Calculated properties

rev-vdW-DF2 gives CH$_3$N on Si-terminated TiSi(210) (b < c < a setting) a Bader net charge Q$_{ads}$ of -1.29 e, a work-function difference between the surface with and without the adsorbate, one adsorbate per 0.97 nm² of -0.34 eV and a top harmonic vibrational frequency of the adsorbed species of 2972 cm-1.
ωB97M-V/C-PCM//B3LYP-D4 gives the aqueous cleavage of the Si-O bond of Si(OSi(OH)3)2F-OSi(OH)3 (a cluster model of SiO2) by H3PO4 (3 further explicit waters, etchant at 1 mol/L, associative path) (remark: this method missed its lab check) a Gibbs free energy of the reactant complex relative to the separated reactants at 25 °C of -1.0 kJ/mol, a G$_{rel}$ of the 1st TS (forming Si–O bond, 25 °C, zero at separated reactants) of 47.5 kJ/mol, a Gibbs free energy change for forming the intermediate adduct from the separated reactants at 25 °C of 45.9 kJ/mol, a ΔG‡ of the second TS (Si–O scission with H transfer, 25 °C) measured from the separated reactants of 81.5 kJ/mol and a G(product complex) − G(separated reactants) at 25 °C of 26.9 kJ/mol.
r²SCAN+rVV10 predicts that a wurtzite-phase GaN(0001) layer between two tantalum (110) contacts held at the same potential (8 cation planes thick, bcc Ta strained to fit the film, single domain) (remark: not checked against measurements; an interface reacted; carriers spilled into the film in r2SCAN+rVV10, so barriers and fields reflect a pinned band edge, not the interface) has a ratio of the out-of-plane polarization in the middle of the film to that of the bulk of 102 %.
LAK on r²SCAN geometries gives the 12 Zn atoms in amorphous In-Ga-Zn oxide (In:Ga:Zn = 3:2:1) (defect-free, quenched sample 1) (remark: such values missed their lab check; a learned potential made the glass) an all-site mean magnitude of C_Q (eQV_zz/h) for ⁶⁷Zn of 21.7 MHz, an average absolute ⁶⁷Zn NQCC (C_Q) across the 8 sites bonded to 4 O atoms of 23.6 MHz and an average absolute ⁶⁷Zn NQCC (C_Q) across the 4 sites bonded to 5 O atoms of 18.1 MHz.